We ran rev-vdW-DF2 on the elementary step AlI3* → AlI2* + I* over Al/Co-terminated CoAl(110) with 14.3 Al adatoms per nm² (slab cell with a surface area of 0.91 nm²) and found that its TS Al···I distance (bond cleavage) is 3.20 Å, its imaginary frequency of the transition state (magnitude, rigid slab) is 93 cm⁻¹, its net atomic Bader charges summed over the adsorbate in the transition state is -1.36 e and its E_ZPE(TS) − E_ZPE(IS) is -0.01 eV.

We ran rev-vdW-DF2 on AlHI(ads) → AlH(ads) + I(ads) on Al-terminated Ni2Al3(10-11) (remark: the saddle has no imaginary mode on a rigid slab) and found that its TS Al···I distance (bond cleavage) is 2.98 Å, its net atomic Bader charges summed over the adsorbate in the transition state is -0.89 e and its E_ZPE(TS) − E_ZPE(IS) is -0.01 eV.

When the reaction AlI3* → AlI2* + I* on Al-terminated Al3Ta(110) precovered with 8.6 CH3 per nm² (1.4 nm² cell) is calculated with rev-vdW-DF2 (remark: the layer has a lower arrangement that the search missed; the saddle has no imaginary mode on a rigid slab; the layer rearranges into a lower form than its reference; the saddle is mainly another motion than the bond's breaking), the TS Al···I distance (bond cleavage) is 2.96 Å and the E_ZPE(TS) − E_ZPE(IS) is -0.02 eV.